At the DFT-LDA level, La4SbP2Te (space group P2/m) (on the lattice of La4SbP2Se) shows a DOS within ~0.2 eV of EF of 0.295 states/eV per atom.

At the PBEsol+SOC level, monoclinic Ni2Pd (space group C2/m) shows a DOS within ~0.2 eV of EF of 1.627 states/eV per atom, a maximum local spin moment of 0.731 μ_B and a largest orbital moment magnitude on any atom of 0.061 μ_B.

According to rev-vdW-DF2, V5Te2 (space group I4/mmm) (on the lattice of Ta5Te2) has a DOS within ~0.2 eV of EF of 1.139 states/eV per atom.

At the DFT (PBEsol) level, orthorhombic CrV2Ti (space group Immm) shows a DOS within ~0.2 eV of EF of 1.308 states/eV per atom, an average electron speed at the Fermi level of 3.027 10⁵ m/s, a Voigt–Reuss–Hill shear modulus of 56.86 GPa, a modulus of elasticity (Hill average) of 154.7 GPa, a Poisson's ratio νH in the Hill approximation of 0.360 and a polycrystalline P-wave velocity of 6.418 km s⁻¹.

According to v2-sregTM, tetragonal ScYSb (space group P4/nmm) has a DOS within ~0.2 eV of EF of 0.865 states/eV per atom.

According to OFR2, BaCaSnBiO6 (space group F-43m) (at 3 GPa) has a DOS within ~0.2 eV of EF of 0.104 states/eV per atom.

At the r2SCAN meta-GGA level, Ni3In2Bi (space group P6/mmm) (+2.25% biaxial strain in the (0001) plane) shows a DOS within ~0.2 eV of EF of 0.704 states/eV per atom, a strain energy per atom of 11.18 meV per atom and an avg. in-plane stress (+ = tension) of 4.345 GPa.

According to r2SCAN+D3(BJ), 1T-zirconium(IV) telluride (uniaxial strain ∥ [1-100]: -0.8%) has a DOS within ~0.2 eV of EF of 0.234 states/eV per atom, an average electron speed at the Fermi level of 4.069 10⁵ m/s, a strain energy per atom of 0.439 meV per atom and a σ (uniaxial, tension positive) of -0.587 GPa.